Computed values

Crystal; System; Functional; Remark; Bond length d(O-Si) [angstrom]; Closest H···acceptor contact distance in hydrogen bonds received from O–H groups [angstrom]
α-cristobalite SiO2(101) with 4.9 single silanols per nm²; "surface O atom (bonded to Si; accepting 2 H bonds from O; 0.4 Å below the adsorbate-free surface's top heavy atom) beside reacted 1,3-dimethylimidazol-2-ylidene (turned into C5H9N2 (with H from the slab, with no bond to the surface)), coverage 0.61 per nm²"; r2SCAN+rVV10; other products may be lower; 1.58; 1.97